First-principles data

With r2SCAN meta-GGA, we obtain for Fe-substituted wurtzite GaN (4.17% cation-site substitution) (zero pressure, one Ga46Fe2N48 SQS, single-domain state) (remark: not checked against measurements) a piezoelectric constant e33 of 0.72 C/m², a piezoelectric constant e31 of -0.40 C/m², a piezoelectric constant e15 of -0.27 C/m² and a piezoelectric constant e31,f of a clamped film of -0.58 C/m².